First-principles data

r²SCAN+rVV10 run on Ga3Zn4Ba2Ge in C222, orthorhombic, Cd-for-Ga substitution (5-fold site), 1 of 9 replaced finished: density of states within about 0.4 eV of the Fermi level = 0.416 states/eV per atom
OFR2 run on Mo2TiWSe8 in Pmm2, orthorhombic finished: density of states within about 0.4 eV of the Fermi level = 0.355 states/eV per atom
TM run on Nb3CN2 in P-6m2, hexagonal finished: density of states within about 0.4 eV of the Fermi level = 0.411 states/eV per atom
DFT-r2SCAN run on W5VN6 in P-6m2, hexagonal, neutral N vacancy (site 1 of 3), 48-atom supercell finished: density of states within about 0.4 eV of the Fermi level = 0.437 states/eV per atom
DFT-r2SCAN run on ScRhAu2 in I4/mmm finished: density of states within about 0.4 eV of the Fermi level = 0.457 states/eV per atom
DFT (LDA) run on VCuAu in Ama2 finished: density of states within about 0.4 eV of the Fermi level = 0.962 states/eV per atom
DFT-PBEsol run on Ca2IrPt3Si4 in P-4m2, neutral Si vacancy (site 2 of 3), 30-atom cell finished: density of states within about 0.4 eV of the Fermi level = 0.407 states/eV per atom
N12 run on Ru2Ni3PtAl6 in P4/mmm, Ge substituting for Al (site 1 of 3), 8.33% Ge finished: density of states within about 0.4 eV of the Fermi level = 0.434 states/eV per atom